DFT results

* (100) tetragonal TiAu$_{4}$ surface [I4/m], 9.7 Å thick layer: MS-B86bl work function Φ 4.92 eV
* LiCrSe$_{2}$, (11$\bar{2}$0)-cut slab, thickness ≈ 7 Å, indexed as {110} in the underlying cubic cell, K substituted for the outermost Li: r2SCAN meta-GGA work function Φ 3.16 eV